Relaxed structures from a DFT study of the gas-phase protolysis WO(NH2)3Cl + NH3 → WO(NH2)4 + HCl

They can include metastable forms and fragments. Learned potentials proposed many of the starting structures.

A free molecule (8 H, 4 N, 1 O and 1 W atoms, singlet), relaxed in ωB97X-D3(BJ):
14
pbc="F F F"
W 0.125 0.434 0.115
N 0.958 -0.401 -1.488
H 0.637 -0.22 -2.426
H 1.868 -0.832 -1.465
N -1.388 0.881 -1.074
H -1.979 0.232 -1.572
H -1.661 1.837 -1.255
N -1.218 -0.497 1.251
H -0.978 -0.958 2.114
H -2.209 -0.346 1.155
N 1.486 -0.541 1.164
H 2.177 -0.061 1.723
H 1.6 -1.543 1.224
O 0.582 2.016 0.534

The reactants' complex (1 Cl, 9 H, 4 N, 1 O and 1 W atoms, singlet), relaxed in ωB97X-D3(BJ):
16
pbc="F F F"
W -0.16 0.215 0.314
Cl -0.164 -2.114 -0.616
N -1.325 -0.159 1.834
H -0.985 -0.462 2.732
H -2.329 -0.095 1.793
N -1.682 0.397 -0.926
H -2.14 -0.38 -1.379
H -2.059 1.29 -1.212
N 1.434 -0.472 1.249
H 1.686 -1.449 1.297
H 2.113 0.126 1.699
O 0.219 1.87 0.433
N 1.201 0.312 -1.593
H 1.593 1.238 -1.732
H 0.648 0.049 -2.401
H 1.949 -0.366 -1.493
